compound; space group; theory; E_f [eV per atom]
HfTaNbN3; Imm2; SevenNet-0 (machine-learned potential); -1.24